First-principles data

Calculations on a Zn atom (bonded to 4 O; 3.09 Å from the defect) at interstitial H (charge +1; as a hydroxyl; nearest metals Zn at 2.4 Å, Ga at 2.5 Å, Zn at 2.6 Å, Ga at 2.6 Å and Zn at 2.8 Å) in amorphous Ga-Zn oxide (Ga:Zn = 1:5) with DFT (r2SCAN) (remark: such values missed their lab check; a learned potential made the glass) yield a ⁶⁷Zn C_Q of -11.8 MHz and an electric-field-gradient (EFG) asymmetry η of 0.47.
Calculations on a Zn atom (bonded to 5 O at 1.95 to 2.41 Å) in a-In–Ga–Zn–O with cation ratio In:Ga:Zn = 2:1:3 (pristine, quenched model 4) with r2SCAN with semicore states (remark: such values missed their lab check; a learned potential made the glass) yield a ⁶⁷Zn C_Q of 17.7 MHz.
With HSE06 on r2SCAN geometries, we obtain for a Zn atom (bonded to 4 O; 2.96 Å from the defect) at an O vacancy (charge +2; the missing O was bonded to 1 In and 2 Ga; nearest metals Ga at 2.2 Å, In at 2.2 Å, Ga at 2.8 Å, Zn at 3.0 Å and In at 3.1 Å) in a-In–Ga–Zn–O with cation ratio In:Ga:Zn = 2:3:1 (remark: such values missed their lab check; a learned potential made the glass) a ⁶⁷Zn C_Q of -11.2 MHz.
With DFT (r2SCAN), we obtain for a Zn atom (with a share of the trapped electrons; neighbours O at 1.94, 2.02 and 2.20 Å; nearest metal Ga at 2.60 Å; 1.49 Å from the defect) at an O vacancy (charge 0; the missing O was bonded to 1 Ga and 3 Zn; nearest metals Zn at 1.5 Å, Ga at 1.7 Å, Zn at 2.2 Å, Zn at 2.2 Å and Zn at 3.3 Å) in amorphous gallium zinc oxide with an atomic Ga:Zn ratio of 1:2 (remark: such values missed their lab check; a learned potential made the glass) a ⁶⁷Zn C_Q of 21.8 MHz and an electric-field-gradient (EFG) asymmetry η of 0.65.
With HSE06 on r2SCAN geometries, we obtain for a Zn atom (bonded to 4 O; to 5 O without the defect; 2.64 Å from the defect) at an O vacancy (charge 0; the missing O was bonded to 3 In and 1 Zn; nearest metals In at 1.2 Å, In at 2.2 Å, In at 2.4 Å, Zn at 2.6 Å and In at 3.6 Å) in amorphous indium zinc oxide with an atomic In:Zn ratio of 2:1 (remark: such values missed their lab check; a learned potential made the glass; it may ionize in a larger cell) a ⁶⁷Zn C_Q of 28.3 MHz.
Calculations on a Zn atom (bonded to 4 O at 1.90 to 2.01 Å) in a-In–Ga–Zn–O with cation ratio In:Ga:Zn = 5:1:3 (pristine, quenched model 5) with LAK on r2SCAN geometries (remark: such values missed their lab check; a learned potential made the glass) yield a ⁶⁷Zn C_Q of -16.5 MHz.
Calculations on a Zn atom (neighbours O at 1.88, 1.93 and 1.99 Å; H at 1.65 Å; nearest metal Ga at 2.88 Å; 1.65 Å from the defect) at an O vacancy holding one H (charge +1; as H on metal; the missing O was bonded to 1 Ga and 2 Zn; nearest metals Zn at 2.0 Å, Ga at 2.1 Å, Zn at 2.3 Å, Ga at 2.9 Å and Ga at 3.2 Å) in amorphous gallium zinc oxide with an atomic Ga:Zn ratio of 1:1 with DFT (r2SCAN) (remark: such values missed their lab check; a learned potential made the glass) yield a ⁶⁷Zn C_Q of 15.6 MHz and an electric-field-gradient (EFG) asymmetry η of 0.67.
Calculations on a Zn atom (bonded to 5 O; to 4 O without the defect; 3.00 Å from the defect) at an O vacancy with one H 3.4 Å away (charge -1; as H on metal; the missing O was bonded to 3 In and 1 Zn; the metals nearest to the vacant site are Ga at 1.6 Å, In at 1.7 Å, In at 2.4 Å, Zn at 3.0 Å and In at 3.6 Å) in a-In–Ga–Zn–O with cation ratio In:Ga:Zn = 2:1:1 with DFT (r2SCAN) (remark: such values missed their lab check; a learned potential made the glass; metals trap two of the electrons, and in HSE06 such forms are almost never as stable as charge +1) yield a ⁶⁷Zn C_Q of -10.0 MHz and an electric-field-gradient (EFG) asymmetry η of 0.78.
With HSE06 on r2SCAN geometries, we obtain for a Zn atom (bonded to 4 O; to 5 O without the defect; 3.73 Å from the defect) at interstitial H (charge +1; as a hydroxyl; nearest metals Ga at 2.5 Å, Ga at 2.5 Å, Ga at 2.8 Å, Zn at 3.1 Å and Zn at 3.3 Å) in amorphous Ga-Zn oxide (Ga:Zn = 5:1) (remark: such values missed their lab check; a learned potential made the glass) a ⁶⁷Zn C_Q of 22.4 MHz.
With LAK on r2SCAN geometries, we obtain for a Zn atom (bonded to 3 O; to 4 O without the defect; 1.77 Å from the defect) at an O vacancy (charge 0; the missing O was bonded to 1 In and 2 Zn; nearest metals Zn at 1.8 Å, In at 1.8 Å, Zn at 1.8 Å, In at 3.4 Å and In at 3.4 Å) in a-In–Ga–Zn–O with cation ratio In:Ga:Zn = 1:3:2 (remark: such values missed their lab check; a learned potential made the glass) a ⁶⁷Zn C_Q of -15.3 MHz.
Calculations on a Zn atom (bonded to 4 O; 3.89 Å from the defect) at an O vacancy (charge 0; the missing O was bonded to 2 Ga and 2 Zn; nearest metals Zn at 1.6 Å, Zn at 1.6 Å, Ga at 1.9 Å, Ga at 2.5 Å and Ga at 3.5 Å) in amorphous Ga-Zn oxide (Ga:Zn = 2:1) with HSE06 on r2SCAN geometries (remark: such values missed their lab check; a learned potential made the glass) yield a ⁶⁷Zn C_Q of 19.3 MHz.
With HSE06 on r2SCAN geometries, we obtain for a Zn atom (bonded to 5 O; 2.13 Å from the defect) at an O vacancy (charge +2; the missing O was bonded to 3 In and 1 Zn; nearest metals Zn at 2.1 Å, In at 2.4 Å, In at 2.5 Å, In at 2.6 Å and In at 3.1 Å) in amorphous indium zinc oxide with an atomic In:Zn ratio of 5:1 (remark: such values missed their lab check; a learned potential made the glass) a ⁶⁷Zn C_Q of -39.0 MHz.
Calculations on a Zn atom (neighbours O at 1.93, 1.94 and 2.02 Å; H at 1.69 Å; nearest metal Zn at 2.70 Å; 1.69 Å from the defect) at an O vacancy holding one H (charge +1; as H on metal; the missing O was bonded to 1 In and 3 Zn; nearest metals Zn at 2.0 Å, Zn at 2.2 Å, In at 2.6 Å, Zn at 2.7 Å and Zn at 3.2 Å) in amorphous indium zinc oxide with an atomic In:Zn ratio of 1:5 with HSE06 on r2SCAN geometries (remark: such values missed their lab check; a learned potential made the glass) yield a ⁶⁷Zn C_Q of 12.7 MHz and an electric-field-gradient (EFG) asymmetry η of 0.54.
Calculations on a Zn atom (bonded to 4 O; 3.75 Å from the defect) at interstitial H (charge -1; as H on metal; nearest metals Zn at 1.7 Å, Zn at 1.8 Å, Zn at 2.8 Å, Zn at 3.1 Å and In at 3.5 Å) in amorphous indium zinc oxide with an atomic In:Zn ratio of 1:1 with LAK on r2SCAN geometries (remark: such values missed their lab check; a learned potential made the glass; usually not the lowest form at this charge) yield a ⁶⁷Zn C_Q of 15.7 MHz.
With HSE06 on r2SCAN geometries, we obtain for a Zn atom (bonded to 4 O; 3.51 Å from the defect) at an O vacancy holding one H (charge -1; as H on metal; the missing O was bonded to 3 In and 2 Zn; nearest metals In at 1.8 Å, Zn at 2.1 Å, In at 2.3 Å, In at 2.8 Å and Zn at 2.9 Å) in amorphous indium zinc oxide with an atomic In:Zn ratio of 1:2 (remark: such values missed their lab check; a learned potential made the glass; it may ionize in a larger cell; metals trap two of the electrons, and in HSE06 such forms are almost never as stable as charge +1) a ⁶⁷Zn C_Q of -18.1 MHz.
With r2SCAN with semicore states, we obtain for a Zn atom (bonded to 4 O at 1.95 to 1.98 Å) in a-In–Ga–Zn–O with cation ratio In:Ga:Zn = 1:3:6 (pristine, quenched model 5) (remark: such values missed their lab check; a learned potential made the glass) a ⁶⁷Zn C_Q of 11.5 MHz.
Calculations on a Zn atom (bonded to 4 O; 2.83 Å from the defect) at interstitial H (charge +1; as a hydroxyl; nearest metals Ga at 2.4 Å, Zn at 2.5 Å, Ga at 2.7 Å, Zn at 2.8 Å and In at 2.9 Å) in a-In–Ga–Zn–O with cation ratio In:Ga:Zn = 1:1:2 with HSE06 on r2SCAN geometries (remark: such values missed their lab check; a learned potential made the glass) yield a ⁶⁷Zn C_Q of 5.5 MHz.
Calculations on a Zn atom (bonded to 4 O; 3.26 Å from the defect) at an O vacancy holding one H (charge +1; as H on metal; the missing O was bonded to 1 Ga and 3 Zn; nearest metals Zn at 2.0 Å, Zn at 2.2 Å, Ga at 2.3 Å, Zn at 2.7 Å and Zn at 3.3 Å) in a-In–Ga–Zn–O with cation ratio In:Ga:Zn = 2:1:2 with LAK on r2SCAN geometries (remark: such values missed their lab check; a learned potential made the glass) yield a ⁶⁷Zn C_Q of -14.4 MHz.
With LAK on r2SCAN geometries, we obtain for a Zn atom (bonded to 3 O and 1 H; to 4 O without the defect; 1.66 Å from the defect) at an O vacancy holding one H (charge -1; as H on metal; the missing O was bonded to 1 In, 1 Ga and 2 Zn; nearest metals Ga at 1.8 Å, Zn at 1.8 Å, In at 2.4 Å, Zn at 2.4 Å and Ga at 2.6 Å) in a-In–Ga–Zn–O with cation ratio In:Ga:Zn = 3:2:1 (remark: such values missed their lab check; a learned potential made the glass; it may ionize in a larger cell; metals trap two of the electrons, and in HSE06 such forms are almost never as stable as charge +1; the sign means little, as η is near 1) a ⁶⁷Zn C_Q of 16.7 MHz.
With HSE06 on r2SCAN geometries, we obtain for a Zn atom (bonded to 3 O; 1.15 Å from the defect) at an O vacancy (charge 0; the missing O was bonded to 4 Zn; nearest metals Zn at 1.2 Å, Zn at 1.5 Å, Zn at 2.6 Å, Zn at 3.0 Å and Zn at 3.0 Å) in amorphous indium zinc oxide with an atomic In:Zn ratio of 1:3 (remark: such values missed their lab check; a learned potential made the glass; it may ionize in a larger cell; includes a lasting rearrangement of the glass) a ⁶⁷Zn C_Q of -15.3 MHz.
Calculations on a Zn atom (bonded to 4 O; 2.24 Å from the defect) at an O vacancy (charge +2; the missing O was bonded to 1 In and 3 Zn; nearest metals Zn at 2.2 Å, In at 2.3 Å, Zn at 2.3 Å, Zn at 2.9 Å and Zn at 3.7 Å) in a-In–Ga–Zn–O with cation ratio In:Ga:Zn = 5:1:6 with HSE06 on r2SCAN geometries (remark: such values missed their lab check; a learned potential made the glass; includes a lasting rearrangement of the glass) yield a ⁶⁷Zn C_Q of -8.3 MHz.
Calculations on a Zn atom (bonded to 4 O at 1.93 to 2.04 Å) (the lower in coupling of 2 such) in a-In–Ga–Zn–O with cation ratio In:Ga:Zn = 1:2:1 (pristine, quenched model 5) with LAK on r2SCAN geometries (remark: such values missed their lab check; a learned potential made the glass) yield a ⁶⁷Zn C_Q of 13.1 MHz.
With LAK on r2SCAN geometries, we obtain for a Zn atom (bonded to 4 O at 1.86 to 2.07 Å) in a-In–Ga–Zn–O with cation ratio In:Ga:Zn = 1:1:4 (pristine, quenched model 6) (remark: such values missed their lab check; a learned potential made the glass) a ⁶⁷Zn C_Q of 24.5 MHz.
With DFT (r2SCAN), we obtain for a Zn atom (bonded to 4 O; 2.28 Å from the defect) at interstitial H (charge -1; as a hydroxyl; nearest metals Zn at 2.3 Å, In at 2.5 Å, Zn at 2.5 Å, In at 2.7 Å and In at 3.0 Å) in a-In–Ga–Zn–O with cation ratio In:Ga:Zn = 3:1:1 (remark: such values missed their lab check; a learned potential made the glass; metals trap two of the electrons, and in HSE06 such forms are almost never as stable as charge +1; the sign means little, as η is near 1) a ⁶⁷Zn C_Q of 11.8 MHz and an electric-field-gradient (EFG) asymmetry η of 0.95.